Computed values

When the reaction Zn-O-H* + TiCl4 → Zn-O-TiCl3* + HCl (next cycle's ligand exchange; following O-H* + ZnMe2 → O-ZnMe* + CH4 and then O-ZnMe* + H2O → O-Zn(OH)* + CH4; the grafted Zn is bonded to one O and one OH of the surface) on α-cristobalite SiO2(101) with 4.9 single silanols per nm² (1.63 nm² cell) is calculated with r²SCAN+rVV10 (remark: other bonds change too), the zero-point correction to the activation barrier (from the start of the path) is -0.05 eV, the ZPE correction to the TS energy (relative to separated reactants) is -0.04 eV and the ΔZPE (separated reactants → separated products) is -0.12 eV.